First-principles data

Within r²SCAN+rVV10 with PBEsol's Born charges and ε∞, Ba-doped anatase TiO₂ with 1 Ba substituting for Ti and 1 oxygen vacancy per 12 formula units (lowest-energy configuration in the search, zero-stress geometry, symmetry P1, a ≤ b along the parent anatase axes, single-domain crystal at constant strain, 0 K) (remark: this method missed its lab check; the anatase cell is partly reconstructed) is found to have a differential permittivity along b averaged over fields from −1 to +1 MV/cm of 44.5, a P_ind along b (E = 1 MV/cm, stiffer sense) of 3.71 μC/cm², a stored energy density at 1 MV/cm along the b axis for the stiffer field polarity of 1.84 J/cm³, an induced polarization ΔP at E = 1 MV/cm in the more polarizable sense of b of 3.99 μC/cm² and an energy-storage density W at E = 1 MV/cm (E ∥ b, softer polarity) of 2.01 J/cm³.
Within PBEsol, the perovskite polymorph of LaAlO₃ (film with +2% biaxial strain in the (111) plane, R3̄c symmetry, pseudocubic frame with a ≤ b ≤ c, single-domain state at constant strain and 0 K) (remark: not checked against measurements) is found to have a ΔD/(ε_0 ΔE) normal to the film between E = ±1 MV/cm of 30.3, an induced out-of-plane polarisation at a field of 1 MV/cm of 2.60 μC/cm² and an ESD (1 MV/cm, field normal to film) of 1.30 J/cm³.